Y$_3$GeTe$_2$ (C2/m, No. 12)
functional: r²SCAN+rVV10
hyperbolic bandwidth: 0.00 eV
average interband contribution to Im(ε) in the 800–2500 nm range: 1.5

Ga$_5$LaCa$_4$ (P4/mmm, No. 123)
functional: r2SCAN meta-GGA
hyperbolic bandwidth: 0.00 eV
average interband contribution to Im(ε) in the 800–2500 nm range: 26

Ac2RhBr (R-3m)
functional: r²SCAN+rVV10
hyperbolic bandwidth: 0.00 eV
average interband contribution to Im(ε) in the 800–2500 nm range: 20

Cu4Si (I4/m)
functional: r2SCAN meta-GGA
hyperbolic bandwidth: 0.00 eV
average interband contribution to Im(ε) in the 800–2500 nm range: 32

TiHf$_3$C$_2$Sb$_2$ (P3m1, No. 156)
functional: r2SCAN meta-GGA
hyperbolic bandwidth: 0.00 eV
average interband contribution to Im(ε) in the 800–2500 nm range: 30

Sc4NiRh (C2/c)
functional: r2SCAN meta-GGA
hyperbolic bandwidth: 0.00 eV
average interband contribution to Im(ε) in the 800–2500 nm range: 36

Al$_4$AuNi$_5$ (P4/mmm, No. 123)
functional: r2SCAN meta-GGA
hyperbolic bandwidth: 0.00 eV
average interband contribution to Im(ε) in the 800–2500 nm range: 22

Zn$_3$Sr$_2$ (Cmce, No. 64)
functional: r2SCAN meta-GGA
hyperbolic bandwidth: 0.00 eV
average interband contribution to Im(ε) in the 800–2500 nm range: 42

PtIrSr (Imma, No. 74)
functional: r2SCAN meta-GGA
hyperbolic bandwidth: 0.00 eV
average interband contribution to Im(ε) in the 800–2500 nm range: 46

AlTa$_4$C$_2$S (P-6m2, No. 187)
functional: r2SCAN meta-GGA
hyperbolic bandwidth: 0.11 eV
average interband contribution to Im(ε) in the 800–2500 nm range: 46

InSc$_2$Te$_4$ (Cmcm, No. 63)
functional: r²SCAN+rVV10
hyperbolic bandwidth: 0.13 eV
average interband contribution to Im(ε) in the 800–2500 nm range: 6.4

CaPd6In5 (Cmmm)
functional: r2SCAN meta-GGA
hyperbolic bandwidth: 0.00 eV
average interband contribution to Im(ε) in the 800–2500 nm range: 27

AlPt$_2$Pd$_6$ (C2/m, No. 12)
functional: r2SCAN meta-GGA
hyperbolic bandwidth: 0.00 eV
average interband contribution to Im(ε) in the 800–2500 nm range: 50

Mg5In2Ga5 (C2/m)
functional: r2SCAN meta-GGA
hyperbolic bandwidth: 0.00 eV
average interband contribution to Im(ε) in the 800–2500 nm range: 76

Sr3PtZn (P21/m)
functional: r2SCAN meta-GGA
hyperbolic bandwidth: 0.00 eV
average interband contribution to Im(ε) in the 800–2500 nm range: 21

AlZnPd$_2$Sr (I-4m2, No. 119)
functional: r2SCAN meta-GGA
hyperbolic bandwidth: 0.00 eV
average interband contribution to Im(ε) in the 800–2500 nm range: 34

Al$_4$RhLa (Cmcm, No. 63)
functional: r2SCAN meta-GGA
hyperbolic bandwidth: 0.00 eV
average interband contribution to Im(ε) in the 800–2500 nm range: 41

Ga$_{10}$CuLa$_2$ (I4/mmm, No. 139)
functional: r2SCAN meta-GGA
hyperbolic bandwidth: 0.00 eV
average interband contribution to Im(ε) in the 800–2500 nm range: 43

La6N5F (C2/m)
functional: r2SCAN meta-GGA
hyperbolic bandwidth: 0.00 eV
average interband contribution to Im(ε) in the 800–2500 nm range: 2.0

Ba2Au6AlSi (Immm)
functional: r2SCAN meta-GGA
hyperbolic bandwidth: 0.00 eV
average interband contribution to Im(ε) in the 800–2500 nm range: 30

Au2ZnGa (C2/c)
functional: r2SCAN meta-GGA
hyperbolic bandwidth: 0.00 eV
average interband contribution to Im(ε) in the 800–2500 nm range: 61

LaCu2Si (P63/mmc)
functional: r2SCAN meta-GGA
hyperbolic bandwidth: 0.00 eV
average interband contribution to Im(ε) in the 800–2500 nm range: 26

PtHfMg (P4/nmm, No. 129)
functional: r2SCAN meta-GGA
hyperbolic bandwidth: 0.00 eV
average interband contribution to Im(ε) in the 800–2500 nm range: 39

ordered Mg$_{0.5}$Zn$_{0.5}$Ag (I-4m2, No. 119)
functional: r2SCAN meta-GGA
hyperbolic bandwidth: 0.00 eV
average interband contribution to Im(ε) in the 800–2500 nm range: 43